DFT results

Q: What does HSE06 give for F on O's site next to Ge on Al's site in α-Al2O3 (space group R-3c) (charge +1, spin 1/2, about C1 symmetry, nucleus: O with 3 Al at 1.85 to 1.98 Å and 1 Ge at 2.13 Å, 2.13 Å from the atom with the most spin) (remark: this charge is never the stable one)?
A: The ¹⁷O A$_{iso}$ is -71.1 MHz, the uniaxial hyperfine constant b of the oxygen-17 nucleus (A∥ = a + 2b) is -14.6 MHz, the C$_{Q}$(¹⁷O) is 2.48 MHz, the asymmetry parameter of the electric-field-gradient (EFG) tensor is 0.34, the spin density integrated over the atom's Voronoi cell is 0.088 electrons and the integrated s spin density inside the atomic PAW sphere is 0.008 electrons.

Task: estimate the HSE06-D3(BJ)//r2SCAN+rVV10 result for the etch step PF3(g) → F (on 1 Si) + PF2 (on 1 N and 1 Si) (PF3 breaking its P-F bond) on pristine β-Si$_{3}$N$_{4}$(0001) (1.50 nm² cell) (remark: not checked against measurements; the surface is metastable, as it has a lower form).
Answer: relative energy of the product (separated reactants = 0) -4.77 eV

Task: estimate the LAK on r2SCAN geometries result for bulk GaSb (F-43m) in which 1.56% of the gallium sites are occupied by silicon (impurity density 2.7×10²⁰ cm⁻³) (periodic array of neutral dopants, at the undoped r2SCAN+rVV10 lattice, no spin-orbit coupling) (remark: the same calculation in HSE06 missed its lab check).
Answer: rigid-band blue shift of the absorption edge of the undoped host at the same electron density 0.387 eV, optical effective mass of the undoped host in the rigid-band approximation at the same electron concentration 0.162 m₀ and unscreened plasma energy of the undoped host in the rigid-band approximation at the same electron concentration 1.53 eV

Task: estimate the LAK on r2SCAN geometries result for an In atom (bonded to 6 O; 2.70 Å from the defect) at interstitial H (charge +1; as a hydroxyl; nearest metals Ga at 2.3 Å, Zn at 2.5 Å, Ga at 2.7 Å, In at 2.7 Å and Ga at 3.0 Å) in amorphous mixed oxide of indium, gallium and zinc in the atomic proportions 3:2:1 (remark: such values missed their lab check, which had only other elements; a learned potential made the glass).
Answer: ¹¹⁵In nuclear quadrupole coupling constant (C_Q) -293 MHz

Q: What does DD-r2SCAN give for O$_{C}$ in C (space group Fd$\bar{3}$m) (net spin 1 μB at charge -1 and 0 μB at charge -2)?
A: The generalised configuration coordinate offset ΔQ between the -1 and -2 charge states is 0.58 amu^½ Å and the maximum atomic displacement between charge states -1 and -2 is 0.13 Å.

Task: estimate the HSE06+D3(BJ)//r2SCAN+rVV10 result for one phosphorus atom adsorbed on a 1T-phase HfS$_{2}$ monolayer (remark: not checked against measurements).
Answer: atomic adsorption energy with respect to the isolated atom (negative means binding) -1.348 eV

Q: What does harmonic transition-state theory on rev-vdW-DF2 give for the reaction Me-amd* → CH3CNCH3* + CH3N* on Co/Si-terminated CoSi2(110) (Me-amd: N,N'-dimethylacetamidinate) (remark: this method missed its lab check on barriers)?
A: The log10 of the rate constant of the forward reaction in s⁻¹ at 200 °C is 5.5, the log10 of the rate constant of the forward reaction in s⁻¹ at 300 °C is 6.7, the log10 of the rate constant of the forward reaction in s⁻¹ at 400 °C is 7.5 and the 300 °C reverse rate constant per site at unit coverages, log10(k/s⁻¹) is -0.5.

Task: estimate the r2SCAN+rVV10//rev-vdW-DF2 result for the dissociation of BH$_{2}$N(C(CH$_{3}$)(NCH$_{3}$))(CH$_{3}$)* into BHN(C(CH$_{3}$)(NCH$_{3}$))(CH$_{3}$)* and H* on Rh(111) (remark: the same calculation in rev-vdW-DF2 missed its lab check; a lower, chelated state may have been missed; the slab's lower magnetic state isn't used).
Answer: activation energy from the adsorbed reactant 0.04 eV

Q: What does r2SCAN give for Co$_{Al}$ in Al1 Ga3 P4 (space group P$\bar{4}$3m) (an ordered alloy)?
A: The Bader charge of the Co atom in charge state +1 is 0.42 e, the Bader charge of the Co atom in charge state 0 is 0.52 e, the Bader charge of the Co atom in charge state -1 is 0.59 e and the Bader charge of the Co atom in charge state -2 is 0.41 e.

Q: What does HSE06 on r2SCAN+rVV10 geometries give for polar orthorhombic (Pca21) ZrO2 with Mg on 6.25% of the cation sites and Ta on 12.5% of the cation sites (stress-free, one quasi-random Zr26Ta4Mg2O64 cell, uniform polarization reversal through the tetragonal structure) (remark: not checked against measurements)?
A: The polarization switching barrier is 35.1 meV per formula unit.

Q: What does HISS give for a near-interfacial C_i defect in the SiO$_{2}$-on-4H-SiC(1$\bar{1}$00) structure (1.0 Å into the amorphous SiO2 from interface 2, bonded to 1 C + 3 Si at charge +2, bonded to 1 C + 2 Si at charge -2) (remark: one site in one model; one charge is only metastable; not converged with the cell's size; its depth differs with its charge; the same calculation in HSE06 missed its lab check)?
A: The ε(-1/-2) − E$_{VBM}$, 4H-SiC is 4.23 eV.

Q: What does r2SCAN+rVV10 give for the reaction O-H* + O-Ti(OMe)3* → (O)2Ti(OMe)2* + MeOH (later ligand exchange; following O-H* + Ti(OMe)4 → O-Ti(OMe)3* + MeOH; the grafted Ti is bonded to one O and one OH of the surface) on hydroxylated anatase TiO$_{2}$(001) surface with a terminal OH density of 4.7 nm⁻² (1.28 nm² cell) (remark: this method missed its lab check on barriers; may be largely strain)?
A: The activation energy is 0.65 eV and the reverse reaction barrier relative to the adsorbed product state is 0.03 eV.

Q: What does HSE06 on r2SCAN+rVV10 geometries give for Ti-substituted Pca2₁ HfO$_{2}$, 6.25% of cation sites ((001) film at 0% biaxial strain, one quasi-random Hf30Ti2O64 cell, uniform polarization reversal with the polar and spacer layers swapping roles)?
A: The computed energy gap (at the transition state) is 4.79 eV.

Q: What does PBEsol give for interstitial Sb in zinc-blende GaP (space group F-43m) (in the lowest form on its migration path) (remark: a rival form or path lies close; not checked against measurements)?
A: The lowest of the three principal elastic dipole components, charge -1, Fermi level pinned to the VBM (positive = lattice dilation) is 14.2 eV, the intermediate principal double-force moment of the defect (elastic dipole, positive = expansive), charge -1, Fermi level at the top of the valence band is 17.2 eV and the highest principal component of the elastic dipole tensor, P$_{max}$ (charge state -1, Fermi level at the valence band maximum, positive for expansion of the host) is 23.8 eV.

Q: What does r2SCAN give for an O atom (bonded to 4 Zn; 3.45 Å from the defect) at interstitial H (charge -1; as H on metal; nearest metals Ga at 1.6 Å, Zn at 2.9 Å, Zn at 3.1 Å, Ga at 3.2 Å and Zn at 3.4 Å) in amorphous Ga-Zn-O with Ga:Zn = 1:2 (remark: not checked against measurements; a learned potential made the glass; usually not the lowest form at this charge; without the cell's charged background, about 0.2 eV higher per unit of positive charge; with the core hole its sign may differ)?
A: The O 1s XPS binding energy shift (initial-state approximation) referenced to the mean of all O sites in the defect-free film is -0.02 eV and the initial-state contribution to the O 1s binding energy shift, referenced to the same atom with no defect present is 0.01 eV.

Q: What does RPBE on rescaled rev-vdW-DF2 geometries give for N diffusion into the Al-terminated Al$_{3}$Ti(110) surface (the most weakly bound atom of an adsorbed layer of 5.7 N atoms/nm² (4 per cell), with the others left on the surface, from its most stable site up to 2.15 Å deep to that 2.15 to 5 Å deep) (remark: not checked against measurements; a lower route may have been missed)?
A: The overall ΔE‡ (no ZPE correction) is 1.11 eV.

Q: What does RPBE ΔSCF on r2SCAN+rVV10 geometries give for a C atom (bonded to 3 H and C; 2.7 Å above the adsorbate-free surface's top heavy atom) of intact adsorbed W(NtBu)2(NMe2)2 on pristine (001) facet of C54-type TiSi$_{2}$ (coverage 0.64 per nm²) (remark: its lab check passed, but had no case like this; the thin slab distorts; the surface is metastable, as it has a lower form; partly dissociated, with a bond stretched by over 18%; a bond of the surface opens)?
A: The binding energy of the C 1s photoemission line (zero at the Fermi level, calibrated using one measured line) is 284.92 eV.

Q: What does r2SCAN give for C1 Zr1 (space group Fm$\bar{3}$m) (in tension along [111], other stresses relaxed)?
A: The lateral strain ε$_{lat}$ parallel to [1$\bar{1}$0] at 1% axial extension is -0.2 %, the lateral strain ε$_{lat}$ parallel to [1$\bar{1}$0] at 2.5% axial extension is -0.5 %, the lateral strain ε$_{lat}$ parallel to [1$\bar{1}$0] at 5% axial extension is -0.9 %, the lateral strain ε$_{lat}$ parallel to [1$\bar{1}$0] at 7.5% axial extension is -1.3 %, the lateral strain ε$_{lat}$ parallel to [1$\bar{1}$0] at 10% axial extension is -1.6 % and the lateral strain ε$_{lat}$ parallel to [1$\bar{1}$0] at 12.5% axial extension is -1.9 %.

Q: What does ωB97M-V//ωB97X-D3(BJ) give for the reactant complex of the gas-phase abstraction Sc(MeCp)3 + OH → Sc(cyclo[C(CH2)CHCHCHCH])(MeCp)2 + H2O (doublet) (remark: not checked against measurements)?
A: The relative enthalpy ΔH at 298 K (isolated reactants taken as zero) is -242.0 kJ mol⁻¹.

Task: estimate the HSE06 result for Mg$_{Hf}$-Si$_{Hf}$ in Hf1 O2 (space group Pca2$_{1}$) (charge -3, spin 1/2, about C1 symmetry, nucleus: O with 3 Hf at 2.07 to 2.14 Å, 2.72 Å from the atom with the most spin) (remark: the electron may be partly the host's own).
Answer: smallest-magnitude principal value of the ¹⁷O hyperfine tensor -35.6 MHz, intermediate-magnitude principal value of the ¹⁷O hyperfine tensor -35.7 MHz, largest-magnitude principal value of the ¹⁷O hyperfine tensor -47.3 MHz and core-polarisation term of the isotropic ¹⁷O HFCC 2.35 MHz

Q: What does r2SCAN give for a Zn atom (bonded to 5 O; 2.55 Å from the defect) at interstitial H (charge +1; as a hydroxyl; nearest metals In at 2.5 Å, Zn at 2.5 Å, In at 2.6 Å, In at 2.8 Å and In at 3.0 Å) in amorphous mixed oxide of indium, gallium and zinc in the atomic proportions 4:1:1 (remark: such values missed their lab check; a learned potential made the glass; the sign means little, as η is near 1)?
A: The nuclear quadrupole coupling constant C_Q of ⁶⁷Zn is 16.7 MHz and the EFG tensor asymmetry is 0.95.

Task: estimate the r2SCAN+rVV10 result for the reaction Hf(NMe2)4 → Hf(NMe2)3* + NMe2* (dissociative adsorption) on 0.5 ML O/Mo(110) in the (2×1) phase with O in threefold hollows (1.12 nm² cell).
Answer: ΔE$_{ZPE}$ of the product state, referenced to the separated reactants 0.03 eV

Task: estimate the ωB97M-V/SMD//B3LYP-D4 result for the aqueous reaction H2O2 + Ti(OH)3(OTiF2(OH)) → TiF2(OH)(OOH) + Ti(OH)4 (undissociated molecules at 1 mol/L in pure water, no explicit solvent) (remark: checked against only a few measurements).
Answer: Gibbs free energy change for the reaction at 25 °C 10.4 kJ mol⁻¹ and reaction electronic energy 25.8 kJ mol⁻¹

Q: What does HISS give for Al$_{Ga}$-O$_{i}$ in Ga1 In1 O4 Zn1 (space group P2/m) (with its cations ordered, net spin 1 μB at charge -1 and 0 μB at charge -2, in a metastable form at charge -2) (remark: one charge is never the lowest (negative U); the pair isn't bound at some charges; one vibration describes it poorly; such barriers missed their lab check, and real ones can be far lower)?
A: The classical electron-capture energy barrier from the crossing of the configuration-coordinate curves, initial charge -1 is 0.19 eV, the Marcus-theory energy barrier to electron capture, initial charge -1 is 0.07 eV and the hole capture barrier from Marcus theory (initial charge state -2) is 0.16 eV.

Task: estimate the optB88-vdW//rev-vdW-DF2 result for the surface reaction SiH$_{2}$I$_{2}$* → SiH$_{2}$I* + I* over CoSi(100) (Co/Si termination) at a Me-amd coverage of 3.2 per nm² (1.56 nm² cell, Me-amd: N,N'-dimethylacetamidinate) (remark: the same calculation in rev-vdW-DF2 missed its lab check on clean surfaces' barriers; it may split as it lands; the layer has a lower arrangement that the search missed; the saddle has no imaginary mode on a rigid slab; the saddle is mainly another motion than the bond's breaking).
Answer: activation energy from the adsorbed reactant 0.50 eV

Task: estimate the B3LYP-D4/C-PCM result for the second transition state in the aqueous oxidation of the Si-H bond of SiH-H on an edge of a ten-atom cage cut from silicon and capped with H, as on a (100) face (a cluster model of silicon) by H2O2 with F⁻ (3 further explicit waters, etchant at 1 mol/L, its parts already together, multistep oxidation; at this point: H-O forms, Si-H breaks, O-O breaks and H transfer).
Answer: Si–H distance to the leaving group 1.563 Å and absolute value of the imaginary frequency 681 cm⁻¹

Task: estimate the TASK result for C on Si's site with added H near the interface of pseudomorphic Si0.75Ge0.25 on Si(001) (3.4 Å into the Si0.75Ge0.25 from interface 1) (remark: one site in one model; shallow levels aren't counted).
Answer: preferred charge state in the p-type limit (Fermi level at the Si$_{0.75}$Ge$_{0.25}$ VBM) 0.00 e and equilibrium charge state with E$_{F}$ at the conduction band edge of Si$_{0.75}$Ge$_{0.25}$ -1 e

Task: estimate the rev-vdW-DF2//r2SCAN+rVV10 result for the reaction GaCl3(g) → GaCl2* + Cl* (dissociative adsorption; GaCl2 goes to the N atom and Cl to the Al atom) at two top atoms that face each other across a trough (bare Al and bare N) on clean AlN (10$\bar{1}$0) (1.23 nm² cell) (remark: not checked against measurements).
Answer: binding energy before reaction (negative if bound) -3.64 eV

Q: What does r2SCAN+rVV10//rev-vdW-DF2 give for the reaction CH3OH* → CH3* + OH* on Ru(10-15) precovered with 1.8 (EtCp) per nm² (1.69 nm² cell) (remark: not checked against measurements)?
A: The reaction energy for separately adsorbed reactants and products is -1.53 eV.

Q: What does r2SCAN on r2SCAN+rVV10 geometries give for a Ti atom (in Cl3Ti; bonded to 3 Cl, and to 2 Co of the surface) of the adsorbed product of the step TiCl4 → TiCl3* + Cl* on bare Co(0001) (coverage 1.19 per nm²) (remark: the product may have lower forms)?
A: The Bader effective charge of titanium in the ground state is 1.65 e, the Bader charge of Ti with the core hole (hole charge included) is 1.28 e, the local spin magnetic moment on Ti in the ground state is -0.48 μB, the Ti local magnetic moment (spin part, with core hole) is -2.13 μB and the number of electrons gained by the adsorbate on core-hole formation from Bader analysis, which overestimates the charge transfer is 1.31.

Task: estimate the ωB97M-V/SMD//B3LYP-D4 result for Si–Si bond cleavage in the silicon cluster model SiH$_{2}$F-SiH$_{3}$ by HF$_{2}$⁻ in the presence of NH$_{4}$⁺ in aqueous solution (3 further explicit waters, etchant at 1 mol/L, its parts already together, associative path) (remark: this method missed its lab check).
Answer: ΔG‡ component at 25 °C from the electronic energy in vacuum 83.3 kJ mol⁻¹, continuum solvation contribution to the Gibbs energy of activation at 25 °C -56.2 kJ mol⁻¹, zero-point correction to the Gibbs free energy barrier at 25 °C 2.6 kJ mol⁻¹, finite-temperature enthalpy correction to the Gibbs free energy barrier (without ZPVE) at 25 °C 2.2 kJ mol⁻¹ and contribution of the entropy of activation to ΔG‡ at 25 °C (−TΔS‡) 40.8 kJ mol⁻¹

Task: estimate the PBEsol result for the Si-doped Σ11(113)[1$\bar{1}$0] symmetric tilt grain boundary in bcc W (1.0 solute atoms per nm²) (remark: the same calculation in r2SCAN missed its lab check).
Answer: segregation energy at the most favorable segregation site, referenced to the lowest-energy bulk W site (negative means segregation is favorable) -1.71 eV